Simulation summary

Compound, Symmetry, Method, Remark, Highest Γ-point phonon frequency [cm^-1]
Cr2AlO4 (chromium aluminum oxide), "I4_1/amd, tetragonal", PET-OMat-S (machine-learned potential), doubtful; without LO-TO splitting, 750